{"compound": "Ga-vacancy defect near the interface of a pseudomorphically strained Al0.25Ga0.75N epilayer on GaN(0001)", "system": "GaN side of interface 2, the N-face (000-1) of GaN facing Al0.25Ga0.75N, 4.2 Å in, 4 N neighbours", "method": "TASK", "remark": "one site in one model; the defect moves or rebonds away from this site; includes a wider rearrangement of the stack; the same calculation in HSE06 missed its lab check", "thermodynamic charge-state transition energy (+3/0) from the valence band top of GaN [eV]": 0.12}
{"compound": "interstitial O near the interface of Al2SiO5 on GaN(0001)", "system": "0.4 Å into the amorphous Al2SiO5 from interface 2, the N face, (000-1), of GaN against Al2SiO5, bonded to 1 H + 1 N at charge 0, bonded to 2 Al at charge -2", "method": "HISS", "remark": "one site in one model; a metastable level in HSE06; includes a wider rearrangement of the stack; the defect moves or rebonds away from this site; the same calculation in HSE06 missed its lab check", "thermodynamic charge-state transition energy (0/-1) from the valence band top of GaN [eV]": 0.89, "thermodynamic charge-state transition energy (-1/-2) from the valence band top of GaN [eV]": 0.93}